Computed values

NaLi$_2$InF$_6$ [R3, rhombohedral], point defect V$_{\mathrm{Li}}^{0}$ (site 2 of 2), supercell of 40 atoms
functional: vdW-DF2
net spin magnetization integrated over the cell: 1 μ_B
largest local magnetic moment (spin contribution): 0.073 μ_B

2H-SiC [P6$_3$mc, hexagonal], point defect Ir$_{\mathrm{Si}}$, dopant: Ir, 4.17%
functional: DD-r2SCANH
net spin magnetization integrated over the cell: 1 μ_B
largest local magnetic moment (spin contribution): 0.308 μ_B

chalcopyrite CuGaSe$_2$, point defect Ti$_{\mathrm{Cu}}$, 1 out of 8
functional: r2SCAN+rVV10
remark: doubtful: the moment doesn't fit the electron count, so bands are partly filled on this k-mesh
net spin magnetization integrated over the cell: 2.333 μ_B
largest local magnetic moment (spin contribution): 1.497 μ_B

ZnCr2SnO6 [R3], neutral Cr-on-Sn antisite, 40-atom cell
functional: DFT-LDA
net spin magnetization integrated over the cell: 26 μ_B
largest local magnetic moment (spin contribution): 2.801 μ_B

Sr$_3$As$_2$ [P$\bar{3}$m1, trigonal], point defect Ge$_{\mathrm{As}}$, 1 out of 12
functional: GGA-PBEsol
remark: doubtful: the moment doesn't fit the electron count, so bands are partly filled on this k-mesh
net spin magnetization integrated over the cell: 0.889 μ_B
largest local magnetic moment (spin contribution): 0.177 μ_B

LuH$_2$Br, point defect V$_{\mathrm{Br}}^{0}$ in a sheet, supercell of 32 atoms
functional: GGA-PBEsol
net spin magnetization integrated over the cell: 1 μ_B
largest local magnetic moment (spin contribution): 0.047 μ_B

In5AlN5As [P3m1], neutral In vacancy (site 4 of 5), 36-atom cell
functional: HSE
remark: doubtful: a label or description may not fit the structure that was computed
net spin magnetization integrated over the cell: 0.500 μ_B
largest local magnetic moment (spin contribution): 0.103 μ_B

ilmenite-type LiNbO3 [R-3], Fe substituting for Li, 1 in 8
functional: HSE
net spin magnetization integrated over the cell: 3 μ_B
largest local magnetic moment (spin contribution): 3.578 μ_B

In$_3$Ga$_2$AlP$_6$ [Pm, monoclinic], point defect V$_{\mathrm{Ga}}^{0}$ (site 2 of 2), supercell of 24 atoms
functional: HSE
remark: doubtful
net spin magnetization integrated over the cell: 0.999 μ_B

FeGe$_2$ [P4$_2$/mnm, tetragonal], point defect V$_{\mathrm{Fe}}^{0}$, supercell of 24 atoms
functional: AM05
remark: doubtful: the moment doesn't fit the electron count, so bands are partly filled on this k-mesh
net spin magnetization integrated over the cell: 0.538 μ_B
largest local magnetic moment (spin contribution): 0.132 μ_B

WSe$_2$ [P$\bar{6}$m2, hexagonal], point defect Ta$_{\mathrm{W}}$ (site 1 of 3), 1 out of 12
functional: r²SCAN
remark: doubtful
net spin magnetization integrated over the cell: 0.172 μ_B
largest local magnetic moment (spin contribution): 0.038 μ_B

In$_2$CrMnO$_6$ [P1, triclinic], point defect P$_{\mathrm{O}}$ (site 4 of 6), 1 out of 18
functional: r²SCAN
net spin magnetization integrated over the cell: 20 μ_B
largest local magnetic moment (spin contribution): 3.506 μ_B

Mg2SiO4 [Fd-3m], Ir substituting for Mg, 1 in 8
functional: r2SCAN+rVV10
net spin magnetization integrated over the cell: 1 μ_B
largest local magnetic moment (spin contribution): 0.677 μ_B

C40 CrSi2 [P6222], V substituting for Cr, 1 in 9
functional: r²SCAN
net spin magnetization integrated over the cell: 0.938 μ_B
largest local magnetic moment (spin contribution): 0.283 μ_B

Zn2MnPN4 [Fmm2], Ge substituting for P, 1 in 4
functional: r2SCAN+rVV10
remark: doubtful
net spin magnetization integrated over the cell: 0.434 μ_B
largest local magnetic moment (spin contribution): 3.488 μ_B

In$_5$Ga$_2$As$_3$Sb$_4$ [Cm, monoclinic], point defect Sb$_{\mathrm{In}}^{0}$ (site 5 of 5), supercell of 42 atoms
functional: PBE0
remark: doubtful
net spin magnetization integrated over the cell: 0.000 μ_B

TaNb$_2$MoCo$_8$ [P3m1, trigonal], point defect Rh$_{\mathrm{Co}}$ (site 2 of 4), 1 out of 24
functional: GGA-PBEsol
remark: doubtful
net spin magnetization integrated over the cell: 4.954 μ_B

fergusonite LaNbO4 [C2/c], Ru substituting for Nb, 1 in 4
functional: r2SCAN+D3(BJ)
net spin magnetization integrated over the cell: 1 μ_B
largest local magnetic moment (spin contribution): 0.543 μ_B

ScAlNb$_2$O$_8$ [Cm, monoclinic], point defect V$_{\mathrm{Nb}}^{0}$ (5-fold site), supercell of 36 atoms
functional: MS-B86bl
net spin magnetization integrated over the cell: 5 μ_B
largest local magnetic moment (spin contribution): 1.273 μ_B

H$_2$CuSeO$_5$ [P$\bar{1}$, triclinic], point defect V$_{\mathrm{H}}^{0}$ (site 2 of 2), supercell of 36 atoms
functional: GGA-PBEsol
remark: doubtful
net spin magnetization integrated over the cell: 3 μ_B

CaMnF$_6$ [R$\bar{3}$, rhombohedral], point defect Mn$_{\mathrm{i}}^{0}$, supercell of 32 atoms
functional: r²SCAN
net spin magnetization integrated over the cell: 19 μ_B
largest local magnetic moment (spin contribution): 4.132 μ_B

Sr$_2$ZnO$_3$ [Immm, orthorhombic], point defect N$_{\mathrm{O}}$ (next to 1 Zn), 1 out of 15
functional: r²SCAN
net spin magnetization integrated over the cell: 1 μ_B
largest local magnetic moment (spin contribution): 0.680 μ_B

M-YTaO$_4$, point defect Cu$_{\mathrm{Ta}}$, dopant: Cu, 25%
functional: r2SCAN+rVV10
net spin magnetization integrated over the cell: 2 μ_B
largest local magnetic moment (spin contribution): 0.707 μ_B

Be$_8$PO$_7$ [Cc, monoclinic], middle dopant pair
functional: r²SCAN
net spin magnetization integrated over the cell: 2 μ_B
largest local magnetic moment (spin contribution): 0.324 μ_B

HfTi$_2$SiO$_8$ [P2, monoclinic], point defect V$_{\mathrm{O}}^{0}$ (next to 1 Si and 2 Ti), supercell of 24 atoms
functional: r²SCAN
net spin magnetization integrated over the cell: 2 μ_B
largest local magnetic moment (spin contribution): 0.722 μ_B

Hf$_3$ZrS$_5$Se$_3$ [P3m1, trigonal], point defect V$_{\mathrm{S}}^{0}$ (site 5 of 5), supercell of 36 atoms
functional: r2SCAN+D3(BJ)-ATM
remark: doubtful: the moment doesn't fit the electron count, so bands are partly filled on this k-mesh
net spin magnetization integrated over the cell: 1.827 μ_B
largest local magnetic moment (spin contribution): 0.263 μ_B

4Hb-TaS2 [P63/mmc], Gd substituting for Ta (site 2 of 2), 6.25% Gd
functional: rVV10+SOC
remark: doubtful
net spin magnetization integrated over the cell: 7.15 μ_B

SrWO$_4$ [C2/c, monoclinic], point defect In$_{\mathrm{W}}$, 1 out of 4
functional: r2SCAN+rVV10
net spin magnetization integrated over the cell: 3 μ_B
largest local magnetic moment (spin contribution): 0.798 μ_B

Fe$_3$Co$_3$Ni$_4$ [P3m1, trigonal], point defect Cu$_{\mathrm{Ni}}$ (next to 3 Fe and 9 Ni), dopant: Cu, 6.25%
functional: HLE17
remark: doubtful: differences from other cells or methods may come from unequal k-meshes, smearings or other settings
net spin magnetization integrated over the cell: 61.22 μ_B

Ge$_2$N$_2$O [Cm, monoclinic], point defect Ir$_{\mathrm{Ge}}$, 1 out of 12
functional: DFT-LDA
net spin magnetization integrated over the cell: 1 μ_B
largest local magnetic moment (spin contribution): 0.512 μ_B

SrCa$_2$WN$_4$ [Pmn2$_1$, orthorhombic], point defect K$_{\mathrm{Sr}}$, 1 out of 4
functional: r2SCAN+D3(BJ)
net spin magnetization integrated over the cell: 1 μ_B
largest local magnetic moment (spin contribution): 0.171 μ_B

Mo$_4$SSe$_5$Te$_2$ [P3m1, trigonal], point defect V$_{\mathrm{Mo}}^{0}$ (site 4 of 4), supercell of 36 atoms
functional: SCAN+rVV10
remark: doubtful
net spin magnetization integrated over the cell: 0.256 μ_B
largest local magnetic moment (spin contribution): 0.041 μ_B